First-principles data

* YScO3 [P63/mmc], +0.8% uniaxial strain along [1-100]: GLLB-SC conduction-band effective mass 1.01 m₀
* HfSiC2 [R3m]: PBE (remark: doubtful) conduction-band effective mass 0.63 m₀
* Ge4S2SeTe [Pm]: PBE (remark: doubtful) conduction-band effective mass 0.56 m₀
* RbCdF3 [Pm-3m]: WC conduction-band effective mass 0.42 m₀
* rutile TiO2 [P42/mnm], +0.75% [100]/[001] shear strain: mBJ (remark: doubtful) conduction-band effective mass 0.85 m₀; vs measured: unstrained TiO2 (anatase, I41/amd): electron mass 1 m_e (smallest effective mass, slightly oxygen-deficient)
* Ca5CdO6 [Cm]: r2SCAN conduction-band effective mass 0.44 m₀
* Cs6OCl4 [R-3c]: LAK conduction-band effective mass 0.44 m₀
* ScAl3O6 [R3]: PBEsol conduction-band effective mass 0.75 m₀
* MgCd2HgTe4 [Cm], uniaxial strain ε = +2.4% along [001]: PBE+D3(BJ) conduction-band effective mass 0.07 m₀
* SbSI [Pnma], +2.25% strain along the [001] axis, no transverse cell relaxation: PBE+D3(BJ) conduction-band effective mass 0.35 m₀
* Pb2MgBr6 [P-3m1]: PBE conduction-band effective mass 0.55 m₀
* Tl3Cl2Br [P-6m2]: GLLB-SC conduction-band effective mass 0.35 m₀
* Mg2ScGa3O8 [Cm], +1.5% biaxial strain in the (001) plane, other dimensions held: PBE conduction-band effective mass 0.29 m₀
* nantokite (CuCl): r2SCAN conduction-band effective mass 0.27 m₀; vs measured: electron mass 0.415 m_e (γ)
* CdSn3O4 [P4mm]: r2SCAN+rVV10 conduction-band effective mass 0.92 m₀
* TiZr2SiO8 [I-4]: PBEsol conduction-band effective mass 2.23 m₀